First-principles data

Task: estimate the optB88-vdW result for ordered W0.5Mo0.5Te2 (space group P-6m2) (remark: doubtful: it includes the strain energy of another functional's geometry).
Answer: enthalpy of formation -0.05 eV/atom

Q: What does PBEsol give for ordered MgGa0.5Al1.5O4 (space group Cm)?
A: The enthalpy of formation is -2.71 eV/atom.